First-principles data

Calculations on S on the Te site in HgZn3Se3Te (space group P3m1) (1/4 substitution) with vdW-DF2 (remark: doubtful: it includes the strain energy of another functional's geometry) yield a substitution energy of -0.77 eV.

Calculations on the CuGePS(11-20) surface (space group R3m) (thickness t = 7.5 Å) with DFT-HSE06 yield an E_vac − E_CBM of 4.54 eV.

With r2SCAN+rVV10, we obtain for the (0 0 1) surface of TaNi intermetallic (space group P4/nmm) (thickness t = 5.8 Å) a work function of 4.68 eV.

With DFT-HSE06, we obtain for a neutral Sc antisite on the In site (site 2 of 2) in rubidium scandium indium chloride (RbScIn2Cl6) (space group R3) (40-atom supercell) a calculated largest energy gap near the Fermi level of 3.049 eV, a calculated HOMO-LUMO gap of 0.000 eV, a total magnetic moment per cell of 2 μB and a highest spin moment of any atom of 0.553 μB.